First-principles data

At the r2SCAN level, an H atom (neighbours Ga at 1.58 Å (which has 3 O); nearest O at 2.44 and 2.61 Å) at an O vacancy holding one H (charge 0; as H on metal; the missing O was bonded to 1 In, 2 Ga and 1 Zn; nearest metals Ga at 1.8 Å, In at 2.5 Å, Ga at 2.6 Å, Zn at 2.6 Å and Zn at 3.3 Å) in a-InGaZnO₄ (low density, 5.53 g/cc) (remark: a learned potential made the glass; it may ionize in a larger cell; this form is never the stable one in HSE06) shows a net s spin on the atom (in its PAW sphere) of 0.004 electrons.